DFT results

According to MS0, AgGeSiP3 in #8 has a density of states within about 0.4 eV of the Fermi level of 0.081 states/eV per atom.